Simulation summary

Sr2Pt3O8 [R-3m] was studied in PBE, where its calculated band gap equals 0.58 eV. A 2D slab of 2H-GaS (4 ML) was studied in optB88-vdW, where its electron affinity equals 3.99 eV. Mg4SiGe3N8 [P1] was studied in PBEsol, where its density equals 4.115 g/cm³, its mean distance to the nearest neighbour equals 1.877 Å, its lattice constant a equals 5.126 Å, its lattice constant b equals 5.442 Å, its lattice constant c equals 6.585 Å and its mean distance from Ge to its 4 nearest neighbours equals 1.864 Å. a HfVO4(001) slab [P2_1] (9.9 Å slab) was studied in HSE06, where its largest spin moment on one atom equals 0.844 μB.